PBEsol run on BeBi₃PS₄ (P4̄3m) finished: calculated E_g^dir = 0.713 eV
r²SCAN run on Hf3TiO8 (I-42m), on the lattice of Hf3ZrO8 finished: calculated E_g^dir = 3.818 eV
PBE run on rocksalt RbBr, (110) in-plane biaxial strain of +3%, no out-of-plane cell relaxation finished: calculated E_g^dir = 4.024 eV; vs observed: unstrained RbBr (NaCl structure, Fm-3m): band gap = 7.51 eV
GW (G₀W₀@PBE) run on Si₃Ge₂Sn (P3m1), ε_biax = -0.5% in the (0001) plane finished: calculated E_g^dir = 0.692 eV
HSE06 run on PbSrTi2O6 (P4mm) finished: calculated E_g^dir = 3.957 eV
GFN1-xTB (tight binding) run on GeSi₂N₄ (Imma), ε_biax = +1.6% in the (001) plane finished: calculated E_g^dir = 1.233 eV
HSE06 run on Li₂AgCl₃ (Immm), (100) in-plane biaxial strain of +2.4%, no out-of-plane cell relaxation finished: calculated E_g^dir = 5.083 eV
GW (G₀W₀@PBEsol) run on K₂TaVO₆ (Fm3̄m) finished: calculated E_g^dir = 1.502 eV
r²SCAN run on Ba₂TiSnO₆ (P4/mmm), under uniaxial strain of +1.5% in the [110] direction finished: calculated E_g^dir = 2.398 eV
revPBE run on ordered AgTa₀.₅Nb₀.₅O₃ (P4/m) finished: calculated E_g^dir = 1.390 eV
LDA run on InGa3S4 (P3m1) finished: calculated E_g^dir = 1.118 eV
HSE06@PBE run on ordered Ga₀.₅Al₀.₅N (P3m1), ε_biax = +2.4% in the (0001) plane finished: calculated E_g^dir = 3.596 eV
GLLB-SC run on ordered PbCdS₁.₅Se₀.₅ (P3m1) finished: calculated E_g^dir = 2.518 eV
PBE0@PBE run on Ge2NF (Aem2) finished: calculated E_g^dir = 2.286 eV
PBE run on ordered Cd₀.₅Zn₀.₅Se₀.₅Te₀.₅ (P3m1), ε_biax = +3% in the (101̄0) plane finished: calculated E_g^dir = 0.366 eV
optB88-vdW run on ordered Ge₀.₅Sn₀.₅S₀.₇₅Se₀.₂₅ (Pm), under 2 GPa finished: calculated E_g^dir = 0.472 eV